Calculations on hexagonal wurtzite Al0.75Sc0.25N having Ca on 18.8% of its cation sites and compensating vacancies on 6.25% of its N sites (fully relaxed, single Al27Sc12Ca9N45 SQS) with r²SCAN+rVV10 yield a mean BEC of Al perpendicular to c of 2.53 e, a mean Z*_zz of Al (z ∥ c) of 2.80 e, a mean BEC of Ca perpendicular to c of 2.21 e, a mean Z*_zz of Ca (z ∥ c) of 2.45 e, a mean BEC of Sc perpendicular to c of 2.95 e and a mean Z*_zz of Sc (z ∥ c) of 3.45 e. Calculations on P21/c HfO2 with 6.25% of the cations replaced by Al, charge-balanced by O vacancies at 1.56% site concentration (film constrained in plane to the (001) net of the polar phase, biaxially strained by -1%, own lowest-energy orientation, alloy modeled by one Hf30Al2O63 SQS) with r²SCAN+rVV10 yield a ⟨Z*⟩ of Al of 3.33 e, a ⟨Z*⟩ of Hf of 5.08 e and a ⟨Z*⟩ of O of -2.53 e. Calculations on Gd-doped wurtzite Al0.83Sc0.17N with Gd on 8.33% of cation sites (fully relaxed, single Al36Sc8Gd4N48 SQS) with r²SCAN+rVV10 yield a mean BEC of Al perpendicular to c of 2.62 e, a mean Z*_zz of Al (z ∥ c) of 2.73 e, a mean BEC of Gd perpendicular to c of 3.06 e, a mean Z*_zz of Gd (z ∥ c) of 3.34 e, a mean BEC of Sc perpendicular to c of 3.03 e and a mean Z*_zz of Sc (z ∥ c) of 3.30 e. With r²SCAN+rVV10, we obtain for wurtzite AlN with Ca on 8.33% of the cation sites and Sn on 8.33% of the cation sites (stress-free, one quasi-random Al40Ca4Sn4N48 cell) a mean BEC of Al perpendicular to c of 2.55 e, a mean Z*_zz of Al (z ∥ c) of 2.69 e, a mean BEC of Ca perpendicular to c of 2.16 e, a mean Z*_zz of Ca (z ∥ c) of 2.27 e, a mean BEC of Sn perpendicular to c of 3.19 e and a mean Z*_zz of Sn (z ∥ c) of 3.55 e. Calculations on La-doped wurtzite Al0.83Sc0.17N with La on 8.33% of cation sites (fully relaxed, single Al36Sc8La4N48 SQS) with r²SCAN+rVV10 yield a mean BEC of Al perpendicular to c of 2.62 e, a mean Z*_zz of Al (z ∥ c) of 2.74 e, a mean BEC of La perpendicular to c of 3.71 e, a mean Z*_zz of La (z ∥ c) of 3.82 e, a mean BEC of Sc perpendicular to c of 3.07 e and a mean Z*_zz of Sc (z ∥ c) of 3.33 e. With r²SCAN+rVV10, we obtain for Mg/Zr co-substituted wurtzite AlN with cation-site fractions of 16.7% Mg and 16.7% Zr ((0001) thin film under +1% biaxial strain, one quasirandom Al32Mg8Zr8N48 supercell) a mean BEC of Al perpendicular to c of 2.62 e, a mean Z*_zz of Al (z ∥ c) of 2.76 e, a mean BEC of Mg perpendicular to c of 1.84 e, a mean Z*_zz of Mg (z ∥ c) of 2.05 e, a mean BEC of Zr perpendicular to c of 3.83 e and a mean Z*_zz of Zr (z ∥ c) of 4.26 e. Calculations on wurtzite Al0.75Sc0.25N with La on 16.7% of the cation sites ((0001) film at -2% biaxial strain, one quasi-random Al28Sc12La8N48 cell) with r²SCAN+rVV10 yield a mean BEC of Al perpendicular to c of 2.65 e, a mean Z*_zz of Al (z ∥ c) of 2.75 e, a mean BEC of La perpendicular to c of 3.90 e, a mean Z*_zz of La (z ∥ c) of 3.96 e, a mean BEC of Sc perpendicular to c of 3.14 e and a mean Z*_zz of Sc (z ∥ c) of 3.27 e. With r²SCAN+rVV10, we obtain for Ga-doped wurtzite Al0.75Sc0.25N with Ga on 16.7% of cation sites ((0001) thin film under 0% biaxial strain, one quasirandom Al28Sc12Ga8N48 supercell) a mean BEC of Al perpendicular to c of 2.61 e, a mean Z*_zz of Al (z ∥ c) of 2.72 e, a mean BEC of Ga perpendicular to c of 2.65 e, a mean Z*_zz of Ga (z ∥ c) of 2.78 e, a mean BEC of Sc perpendicular to c of 3.00 e and a mean Z*_zz of Sc (z ∥ c) of 3.26 e. With r²SCAN+rVV10, we obtain for w-AlN:(Zn,O) with Zn substituting 8.33% of cations and O substituting 8.33% of anions (fully relaxed, single Al44Zn4N44O4 SQS) a mean BEC of Al perpendicular to c of 2.54 e, a mean Z*_zz of Al (z ∥ c) of 2.69 e, a mean BEC of Zn perpendicular to c of 1.80 e, a mean Z*_zz of Zn (z ∥ c) of 1.98 e, a mean BEC of N perpendicular to c of -2.50 e and a mean Z*_zz of N (z ∥ c) of -2.65 e. With r²SCAN+rVV10, we obtain for ZrO2:Al,Ta (6.25 and 6.25 cat%, respectively) in the monoclinic P21/c phase (film constrained in plane to the (001) net of the polar phase, biaxially strained by +2%, own lowest-energy orientation, alloy modeled by one Zr28Al2Ta2O64 SQS) a ⟨Z*⟩ of Al of 3.51 e, a ⟨Z*⟩ of Zr of 5.27 e, a ⟨Z*⟩ of Ta of 6.32 e and a ⟨Z*⟩ of O of -2.61 e. With r²SCAN+rVV10, we obtain for wurtzite Al0.83Sc0.17N:O with 12.5% anion-site substitution and 4.17% of cation sites vacant for charge compensation (fully relaxed, single Al38Sc8N42O6 SQS) a mean BEC of Al perpendicular to c of 2.58 e, a mean Z*_zz of Al (z ∥ c) of 2.70 e, a mean BEC of Sc perpendicular to c of 2.99 e, a mean Z*_zz of Sc (z ∥ c) of 3.35 e, a mean BEC of N perpendicular to c of -2.60 e and a mean Z*_zz of N (z ∥ c) of -2.73 e. Calculations on Sc-doped wurtzite AlN with Sc on 50% of cation sites (fully relaxed, single Al24Sc24N48 SQS) with r²SCAN+rVV10 yield a mean BEC of Al perpendicular to c of 2.70 e, a mean Z*_zz of Al (z ∥ c) of 2.88 e, a mean BEC of Sc perpendicular to c of 3.04 e, a mean Z*_zz of Sc (z ∥ c) of 3.32 e, a mean BEC of N perpendicular to c of -2.87 e and a mean Z*_zz of N (z ∥ c) of -3.10 e.